InRh2Sc (Fm-3m) was studied in DFT (r2SCAN), where its wavelength (dip in reflectance) equals 560 nm and its reflectance (dip in reflectance) equals 37 %.